Computed values

[optB88-vdW//rev-vdW-DF2] Ru(OH)F4/Ru(0001) (remark: the same calculation in rev-vdW-DF2 missed its lab check): formation energy w.r.t. Ru(s) + HF(g) + H2O(g) + H2(g) = -0.77 eV